Calculated properties

1. Sn4ZnRu (I4/mcm), 99Ru Mössbauer spectroscopy: r2SCAN Ru Mössbauer isomer shift with respect to ruthenium metal -0.67 mm/s, Mössbauer quadrupole coupling of ruthenium 0.03 mm/s, principal EFG component V_zz at the Ru site 0.37 ×10²¹ V/m², (V_xx − V_yy)/V_zz at the Ru site 0.00
2. C15H18NOP (P2_1): r²SCAN+rVV10 density-of-states mass of conduction electrons 6.0 m₀, effective density of states at the conduction band edge at 300 K 3.7e+20 per cm³, spacing of the two lowest CBs 0.07 eV, m_h* 5.8 m₀, effective hole mass for density of states calculations 4.9 m₀, VB effective density of states at 300 K 2.8e+20 per cm³
3. BiCaLiCl6 (P-31c): r²SCAN+rVV10 ab-plane hole mass 7.0 m₀, hole mass parallel to the c-axis 10 m₀
4. SnZn2Cl6 (C2/c): r²SCAN+rVV10 occupied Cl 3p band centre relative to the VBM -2.62 eV
5. LaYSe3 (Pmmn): HSE06 theoretical band-gap energy 1.16 eV
6. Zn2Pt9Mn (P4/mmm): r2SCAN principal EFG component V_zz at the Mn site -0.43 ×10²¹ V/m², (V_xx − V_yy)/V_zz at the Mn site 0.00, magnitude of C_Q(Mn) 3.39 MHz, maximum manganese nuclear quadrupole resonance (NQR) frequency 1.02 MHz, principal EFG component V_zz at the Zn site 0.00 ×10²¹ V/m²
7. Ga4PdBa (Pmma): r2SCAN magnitude of C_Q(Pd) 31.0 MHz, maximum palladium nuclear quadrupole resonance (NQR) frequency 9.18 MHz
8. Fe3CaSi2 (P6_3/mmc): r2SCAN partial DOS of Ca 3d states at E_F per eV and Ca atom 0.29, partial DOS of Fe 3d states at E_F per eV and Fe atom 0.59, partial DOS of Si 3p states at E_F per eV and Si atom 0.22
9. FeMn5MgO12 (P1): r²SCAN+U+rVV10 bulk modulus 89 GPa
10. Cu8O7 (Cm): r2SCAN G 22.5 GPa, modulus of elasticity 63.7 GPa, Poisson coefficient 0.42, density ρ 6.16 g/cm³, B 119 GPa, universal anisotropic index 10
11. ScIn2 (Pnma): r2SCAN width of the hyperbolic region 0.00 eV, mean imaginary dielectric constant ε₂ due to interband transitions at wavelengths of 800 to 2500 nm 44
12. PbMo6Se8 (R-3): r2SCAN unscreened Drude ħω_p 1.24 eV, unscreened plasma energy (minimum over polarisation directions) 1.11 eV, energy of the lowest plasmon mode 19.24 eV, solar absorptivity of the opaque material 60 %, T_vis of a 10 nm film 31 %, width of the hyperbolic region 0.00 eV
13. La5Cu2Al (I4/mcm): r2SCAN bulk modulus 41 GPa
14. Cu5Pd12Sr2 (R-3m): r2SCAN enthalpy of formation -0.26 eV per atom
15. GaNaGeTe3 (Cmcm): r²SCAN+rVV10 nearest-neighbour bond length d(Ga–Te) 2.58 Å, nearest-neighbour bond length d(Ge–Te) 3.00 Å, nearest-neighbour bond length d(Na–Te) 3.36 Å
16. Ru4ScY3 (P4/mmm): r2SCAN ⟨V_Bader⟩(Y) 14.2 Å^3, ⟨V_Bader⟩(Sc) 10.4 Å^3, ⟨V_Bader⟩(Ru) 24.1 Å^3